Simulation summary

We ran CHGNet 0.3.0 (machine-learned potential) on SrCaVO4 (I4mm, #107) and found that its B0 is 107 GPa.